PX-phase PbTiO₃
functional: GW (G₀W₀@r2SCAN)
computed direct band gap: 4.08 eV
quasi-particle pole strength at the valence band top: 0.77
QP weight at the CBM: 0.75
computed band-gap energy (incl. SOC): 4.05 eV
computed min. direct gap (incl. SOC): 4.05 eV

zinc rhodium fluoride ZnRhF₆ (P3̄1c)
functional: HSE06
computed direct band gap: 2.28 eV